First-principles data

SnSe(100) [Pnma]/SrNiF6(11-20) stack | r2SCAN+rVV10 with HSE06 band edges | valence band offset ΔEv (positive if lower in SrNiF6): 3.13 eV | conduction band offset ΔEc (positive if lower in SrNiF6): 0.282 eV
RbCl(100)/Y2SiO5(10-1) | r2SCAN+rVV10 | interfacial work of separation: 0.798 J m-2 | shortest interfacial contact distance: 2.66 Å | interfacial dipole energy: -2.18 eV
Ag(100)/ZnTe(100) | r2SCAN+rVV10 | shortest interfacial contact distance: 2.60 Å | interfacial dipole energy: -0.0771 eV
LiF(100)/BaSrTi2O6(110) [perovskite (100)] | r2SCAN+rVV10 | interfacial work of separation: 1.34 J m-2 | shortest interfacial contact distance: 2.10 Å | interfacial dipole energy: -0.650 eV